Pt in place of Co at the interface of CoSi2(111) on Si(111), type B, 1.95×10¹⁴ per cm² | r²SCAN (remark: the contact is strongly strained; an idealized interface; this method failed its lab check) | energy relative to the main interface site (in place of Si, in the interior of Si) 1.24 eV | energy relative to the main interface site (in place of Si, in the first atomic layer of Si) 0.09 eV | energy relative to the main interface site (in place of Co, in the second atomic layer of CoSi2) 0.00 eV | energy relative to the main interface site (in place of Co, in the interior of CoSi2) -0.47 eV
interfacial In occupying Al or Ga lattice sites in the AlAs/GaAs(001) heterostructure, at a coverage of 1.56 × 10¹⁴ atoms cm⁻² | r²SCAN | energy relative to the main interface site (in place of Ga, in the interior of GaAs) 0.05 eV | energy relative to the main interface site (in place of Ga, in the eighth atomic layer of GaAs) 0.05 eV | energy relative to the main interface site (in place of Ga, in the fourth atomic layer of GaAs) 0.06 eV | energy relative to the main interface site (in place of Ga, in the second atomic layer of GaAs) 0.02 eV | energy relative to the main interface site (in place of Al, in the first atomic layer of AlAs) 0.00 eV | energy relative to the main interface site (in place of Al, in the interior of AlAs) -0.01 eV
bismuth replacing silicon at the interface between NiSi(001) and Si(001), at a coverage of 1.12 × 10¹⁴ atoms cm⁻² | r²SCAN (remark: the contact is strongly strained; a lone dopant may differ; an idealized interface; this method failed its lab check) | energy relative to the main interface site (in place of Si, in the interior of NiSi) 2.34 eV
interstitial H at the Au(001)/β-Ga₂O₃(100) interface, at a coverage of 2.83 × 10¹⁴ atoms cm⁻² | r²SCAN (remark: a lone dopant may differ; an idealized interface; this method failed its lab check on Si and Ge) | energy relative to the main interface site (as an interstitial, in the interior of β-Ga2O3) 1.25 eV | energy relative to the main interface site (as an interstitial, in the interface) 0.00 eV | energy relative to the main interface site (as an interstitial, in the interior of Au) 0.69 eV